clean Cu(100), reaction [C4H9S]* + HfCl4 → Cl* + [C4H9S]HfCl3 at a full inhibitor layer of butanethiol (bound by BuSH → C4H9S* + ½ H2; 5.9 per nm²), slab cell with a surface area of 1.01 nm²
functional: optB88-vdW//r²SCAN+rVV10
remark: not checked against measurements; a higher saddle may lie on the way; from a constrained structure, not a true saddle; the true top may be higher
transition-state energy (relative to the separated reactants): 1.97 eV
activation barrier (from the adsorbed state): 2.42 eV

bare TiN(100), reaction [C2H5S2]* + MoCl5 → Cl* + [C2H5S2]MoCl4* at a full inhibitor layer of 1,2-ethanedithiol (bound by ethanedithiol → C2H5S2* + ½ H2; 3.4 per nm²), 1.78 nm² cell
functional: r²SCAN+rVV10
remark: not checked against measurements; the reference layer relaxed to a lower form
transition-state energy (relative to the separated reactants): -1.26 eV
reaction energy (from the separated reactants to the adsorbed products): -2.04 eV

amorphous SiO2 with 4.1 OH per nm², reaction O-[C3H9Si]* + Al(iBu)3 → O-Al(iBu)2* + [C3H9Si]iBu (Al(iBu)3 = triisobutylaluminium) at a full inhibitor layer of (dimethylamino)trimethylsilane (bound by SiMe3(NMe2) + H* → SiC3H9* + C2H7N; 2.8 per nm²), less one molecule per cell,, 1.45 nm² cell
functional: HSE06-D3(BJ)//r²SCAN+rVV10
remark: not checked against measurements; one patch of a glass that a learned potential made; the slab has a lower form
transition-state energy (relative to the separated reactants): 1.48 eV
activation barrier (from the adsorbed state): 2.59 eV

clean Ru(0001), reaction Hf(NMe2)4 → Hf(NMe2)3* + NMe2* (Hf(NMe2)4 = tetrakis(dimethylamido)hafnium) at a full inhibitor layer of CF3C2H4SH (bound by CF3C2H4SH → C3H4SF3* + ½ H2; 5.7 per nm²), less one molecule per cell,, slab cell with a surface area of 1.57 nm²
functional: r²SCAN+rVV10
remark: not checked against measurements; a surface atom is drawn up, over an unknown barrier; from a constrained structure, not a true saddle; the reference layer relaxed to a lower form
transition-state energy (relative to the separated reactants): 5.54 eV
activation barrier (from the adsorbed state): 6.11 eV
shift of the transition-state energy by the inhibitor (inhibited less uninhibited surface, each at its best site): 8.73 eV

HfO2(-111) (monoclinic, hydroxylated, terminal OH 2.3/nm², bridging OH 2.3/nm²), reaction Ru(tmm)(CO)3 → RuC7H6O3* (in which the surface's O-H bond parts; Ru(tmm)(CO)3 = tricarbonyl(trimethylenemethane)ruthenium) at a full inhibitor layer of (dimethylamino)trimethylsilane (bound by SiMe3(NMe2) + H* → SiC3H9* + C2H7N; 3.1 per nm²), slab cell with a surface area of 1.31 nm²
functional: ωB97M-V//r²SCAN+rVV10
remark: not checked against measurements; a higher saddle may lie on the way
transition-state energy (relative to the separated reactants): 3.09 eV
activation barrier (from the adsorbed state): 3.57 eV
shift of the transition-state energy by the inhibitor (inhibited less uninhibited surface, each at its best site): 3.18 eV

OH-terminated wz-CoO(0001), 5.7 bridge-bonded OH per nm², a model for cobalt's native oxide, reaction O-[C3H9Si]* + Hf(NMe2)4 → O-Hf(NMe2)3* + [C3H9Si]NMe2 (Hf(NMe2)4 = tetrakis(dimethylamido)hafnium) at a full inhibitor layer of (dimethylamino)trimethylsilane (bound by SiMe3(NMe2) + H* → SiC3H9* + C2H7N; 2.8 per nm²), less one molecule per cell,, slab cell with a surface area of 1.40 nm²
functional: optB88-vdW//r²SCAN+rVV10
remark: not checked against measurements; this method nearly closes the oxide's gap
transition-state energy (relative to the separated reactants): 0.11 eV
activation barrier (from the adsorbed state): 0.77 eV
reaction energy (from the separated reactants to the adsorbed products): -0.48 eV
reaction energy (from the separated reactants to the separated products): -0.85 eV

clean W(110), reaction Y(MeCp)3 → C18H20Y* + H* (by C-H scission; Y(MeCp)3 = tris(methylcyclopentadienyl)yttrium), slab cell with a surface area of 1.13 nm²
functional: optB88-vdW//r²SCAN+rVV10
remark: r2SCAN+rVV10 missed its lab check on barriers; crowded by its periodic images
transition-state energy (relative to the separated reactants): -2.97 eV